Computed values

formula; space group; method; result
Ca2Ni3CuGa4; P-4m2; r2SCAN; "lightness (L*) 83; a* (CIELAB colour) -3; CIE b* 5; metric chroma C*_ab 6"
MnPdAuZn intermetallic; I-4m2; r2SCAN; "μ_0M_s 0.84 T; spin polarisation P(E_F) -24 %"
francium thallium fluoride FrTl2F7; Cmmm; r2SCAN; "ΔE_hull 0.0 meV atom⁻¹; mass per unit volume 7.18 g/cm³; E_form (SOC) -2.216 eV per atom"
HfCoRuSn; F-43m; r2SCAN; Fermi-level density of states g(E_F) in the presence of SOC 0.31 per eV per atom